First-principles data

Compound; System; Functional; Remark; ⁷¹Ga quadrupole coupling constant (C_Q) [MHz]
amorphous ternary oxide containing indium and gallium in a mole ratio of 1 to 2; Ga atom (bonded to 5 O at 1.86 to 2.09 Å), no defects, quench #4; r²SCAN with semicore states; "such values missed their lab check; a learned potential made the glass"; 15.9